With rev-vdW-DF2//r2SCAN+rVV10, we obtain for the reaction O-SiH2I* + H2O + H2O → O-SiH2(OH)* + HI + H2O (co-reactant's ligand exchange; following O-H* + SiH2I2 → O-SiH2I* + HI; the grafted Si is bonded to one O of the surface) on SiO2(101) surface (α-cristobalite) bearing 4.9 OH/nm² as single silanols (cell cross-section 1.63 nm² parallel to the surface) (remark: r2SCAN+rVV10 missed its lab check on barriers; a higher saddle may lie on the way) an activation barrier (largest rise from a minimum to a saddle) of 0.68 eV.